Q: What does r²SCAN+U give for Ni9O10 [P-1, no. 2]?
A: The DOS at the Fermi level is 0.11 per eV per atom.

Task: estimate the r²SCAN+rVV10 result for SnLa2Cl2 [R-3m, no. 166].
Answer: volume 32.5 Å^3/atom

Q: What does r²SCAN give for NiNpB4 [I4/mmm, no. 139]?
A: The formation energy is -0.56 eV per atom.

Q: What does r²SCAN give for cobalt dioxide (CoO2) [C2/m, no. 12]?
A: The net magnetization is 0.00 μB per atom.